DFT results

compound  symmetry  case  theory  result
orthorhombic Dy(SeO3)Cl  Pnma  -  r2SCAN  root mean square displacement (RMSD) of Dy along the crystallographic a axis at 298 K 0.102 Å; RMS atomic displacement (Dy, b axis, 298 K) 0.079 Å; rms displacement of Dy along c at 298 K 0.083 Å; root mean square displacement (RMSD) of Se along the crystallographic a axis at 298 K 0.098 Å; RMS atomic displacement (Se, b axis, 298 K) 0.097 Å; rms displacement of Se along c at 298 K 0.099 Å
AgInGeS4  I-4  at 600 K  r2SCAN+rVV10  phonon frequency at which cumulative κ_lat reaches 50% of the total 26 cm⁻¹; phonon frequency at which cumulative κ_lat reaches 90% of the total 76 cm⁻¹
triclinic ZnSnP2O7  P-1  -  r2SCAN  square root of the per-axis mean-square displacement (MSD) of Zn at 0 K 0.049 Å; square root of the per-axis mean-square displacement (MSD) of Sn at 0 K 0.043 Å; square root of the per-axis mean-square displacement (MSD) of P at 0 K 0.044 Å; square root of the per-axis mean-square displacement (MSD) of O at 0 K 0.063 Å
Hf2FePtSb2  I-42d  at 600 K  r2SCAN  third- to second-order force ratio F3/F2 in percent at classical thermal displacements 17; four-phonon percentage of the total scattering rate of heat-carrying phonons 5; percentage contribution of tunneling to thermal conductivity 5
In3AlP4  P-43m  -  r2SCAN  phonon contribution to the Helmholtz free energy (T = 50 K) 42 meV per atom; phonon contribution to the Helmholtz free energy (T = 100 K) 39 meV per atom; phonon contribution to the Helmholtz free energy (T = 200 K) 23 meV per atom; phonon contribution to the Helmholtz free energy (T = 298 K) -2 meV per atom; phonon contribution to the Helmholtz free energy (T = 600 K) -120 meV per atom; phonon contribution to the Helmholtz free energy (T = 1000 K) -335 meV per atom
orthorhombic Sc3SbTe2  Immm  -  r2SCAN+rVV10  closest Sc–Sb contact distance 2.86 Å; closest Sc–Te contact distance 2.93 Å
trigonal K3HoV2O8  P-3m1  -  r2SCAN  closest V–O contact distance 1.64 Å; closest Ho–O contact distance 2.23 Å; closest K–O contact distance 2.55 Å
hexagonal Zr6FeGa2  P-62m  -  r2SCAN  highest lattice vibrational frequency 243 cm⁻¹; average phonon frequency 142 cm⁻¹; Debye temperature from the mean lattice vibrational frequency 273 K; largest gap in the phonon spectrum 0 cm⁻¹; zero-point energy 26.5 meV per atom; heat capacity per unit mass at constant volume and 298 K 0.290 kJ/(kg K)